| compound | case | functional | remark | result |
|---|---|---|---|---|
| bare Si(100), with buckled dimers (p(2×2)) | etch step (*Si)2(*SiBr)SiBr → the surface without it + SiBr2(g) (SiBr2 leaving, with its neighbour's Br; once the site has reacted with 1 Br2), 1.18 nm² cell | HSE06-D3(BJ)//r²SCAN+rVV10 | not checked against measurements; for the first to leave a perfect terrace; it's only for a move to another site | reaction energy excluding product desorption 3.03 eV |
| a-MoO₃ surface (4.1 OH nm⁻²) representing the native oxide of molybdenum | reaction O-H* + HfCpCl3 → O-Hf(C5H5)Cl2* + HCl (HfCpCl3 = trichloro(cyclopentadienyl)hafnium), in-plane cell area 1.46 nm² | rev-vdW-DF2//r²SCAN+rVV10 | not checked against measurements; one patch of a glass that a learned potential made | ΔEr for forming the adsorbed products from the non-interacting reactants -0.47 eV; reaction energy from the separated reactants to the separated products 0.05 eV; by-product desorption energy 0.52 eV |
| Mo(110) whose terrace holds 0.9 Br atoms per nm² | etch step *MoBr + *Br → MoBr2(g) (the Mo is an adatom, and takes Br from the terrace), 1.12 nm² slab cell | r²SCAN+rVV10 | not checked against measurements; the initial surface has a lower form | E_rxn to the adsorbed product (lowest-energy configuration found) 0.03 eV |
| Ti(CH₃)* → Ti* + CH₃* step on nitrogen/titanium-terminated TiN(100) | - | rev-vdW-DF2 | this method puts whole depositions too far uphill | surface reaction energy ΔE, each adsorbate in its own cell 0.93 eV |
| CCCCC* → CCC* + C2* on Si-terminated TaSi₂(10-12) | - | r²SCAN+rVV10//rev-vdW-DF2 | not checked against measurements; the surface itself rearranges | surface reaction energy ΔE, each adsorbate in its own cell -0.32 eV |
| fluorinated wurtzite ZnO(10-10), with 11.9 F per nm² | ligand transfer F* + AlCl3 → Cl* + AlFCl2, which hands Cl to a top Zn atom (originally bonded to 4 F and 1 O), 1.34 nm² cell | RPBE//r²SCAN+rVV10 | not checked against measurements; other bonds change too; the surface is metastable, as it has a lower form | reaction energy from the separated reactants to the separated products -0.63 eV; energy change from the separated reactants to the products as adsorbed, desorption not included -2.00 eV; E_des of the gaseous product 1.38 eV |
| *CH₃NCH → *CH₃NC + *H over Rh(111) | - | RPBE//rev-vdW-DF2 | not checked against measurements | surface reaction energy ΔE, each adsorbate in its own cell -0.21 eV |
| OH- and NH-terminated β-Si₃N₄(0001) (6.0 OH/nm², 6.0 NH/nm²) | reaction O-H* + Hf(NMe2)4 → O-Hf(NMe2)3* + HNMe2 (Hf(NMe2)4 = tetrakis(dimethylamido)hafnium) at a full inhibitor layer of bis(dimethylamino)dimethylsilane (bound by SiMe2(NMe2)2 + H* → SiC4H12N* + C2H7N; 2.0 per nm²), less one molecule per cell,, in-plane cell area 1.50 nm² | r²SCAN+rVV10 | not checked against measurements; the slab has a lower form | ΔEr for forming the adsorbed products from the non-interacting reactants -1.82 eV |
| Cl abstraction from SiCl₂N(C(CH₃)(NCH₃))(CH₃)* by the Si-terminated NiSi₂(111) surface to give SiClN(C(CH₃)(NCH₃))(CH₃)* and Cl* | - | RPBE//rev-vdW-DF2 | not checked against measurements | surface reaction energy ΔE, each adsorbate in its own cell -0.22 eV |
| surface reaction SiF* + H* → HF* + Si* on the Ru(0001) surface | - | r²SCAN+rVV10//rev-vdW-DF2 | not checked against measurements | surface reaction energy ΔE, each adsorbate in its own cell 2.19 eV |
| elementary step SiF₂I₂* → SiFI₂* + F* on the Si-terminated (011) surface of PtSi (axes b < a < c) | - | optB88-vdW//rev-vdW-DF2 | not checked against measurements | surface reaction energy ΔE, each adsorbate in its own cell -1.27 eV |
| dissociation step *cyclo[CH(SiCl₂)CHCHCHCH] → *C5H5 + *SiCl₂ on MoSi₂(10-11) (hexagonal, Si-terminated) | - | rev-vdW-DF2 | not checked against measurements | surface reaction energy ΔE, each adsorbate in its own cell 0.44 eV |
| otherwise H-passivated Ge(110) surface | reaction GaCl3(g) → GaCl2* + Cl* (dissociative adsorption) at two bonded surface atoms (bare Ge and bare Ge), in-plane supercell area 1.36 nm² | rev-vdW-DF2//r²SCAN+rVV10 | not checked against measurements | energy change on going from the separated reactants to the product -1.72 eV |
| the reaction CH2NH2* → CH2* + NH2* on Si-terminated C54-TiSi2(111) | - | rev-vdW-DF2 | not checked against measurements | surface reaction energy ΔE, each adsorbate in its own cell -0.57 eV |
| elementary step CH₃NC* → CH₂NC* + H* at the Al/Rh-terminated (110) surface of RhAl | - | r²SCAN+rVV10//rev-vdW-DF2 | not checked against measurements | surface reaction energy ΔE, each adsorbate in its own cell 0.58 eV |
| H atom transfer from adsorbed AlH₂F to the Al-terminated Al₃Ti(110) surface, leaving AlHF* | - | RPBE//rev-vdW-DF2 | this method puts whole depositions too far uphill | surface reaction energy ΔE, each adsorbate in its own cell 0.11 eV |